AlB2-type MoB₂ / time-dependent LDA / TDDFT principal electron energy-loss peak position 26.4 eV